DFT results

Q: What does DFT (r2SCAN) give for Ni$_2$SbAs$_3$ in Pm, no. 6?
A: The avg. Im ε$_{inter}$ for λ from 800 to 2500 nm is 25.

Q: What does DFT (r2SCAN) give for LaScMn$_2$Si$_2$C in Cm, no. 8?
A: The plasma energy is 1.18 eV, the root-mean-square Fermi velocity is 1.57 ×10⁵ m/s, the λ × ρ$_0$ is 60.2 ×10⁻¹⁶ Ω m², the lowest plasma frequency ω$_p$ is 1.03 eV, the maximum plasma frequency is 1.26 eV and the ρλ product along the best axis is 53.1 ×10⁻¹⁶ Ω m².

Q: What does r2SCAN+rVV10 shifted to the HSE06 gap give for AgPSe4 in P-1?
A: The calculated onset–gap separation (E$_{onset}$ − E$_{gap}$) is 0.11 eV, the direct absorption onset at α = 10 μm⁻¹ is 1.27 eV, the α at 589 nm (direct transitions only) is 35 per μm and the ideal solar cell efficiency for a 0.5 μm thick absorber with direct absorption only is 29.0 %.

Q: What does r2SCAN shifted to the HSE06 gap give for YCrPoO$_6$ in P$\bar{3}$1c, no. 163?
A: The refractive index at 589 nm (E ⊥ c) is 3.70 and the RI at 589 nm (along c) is 2.21.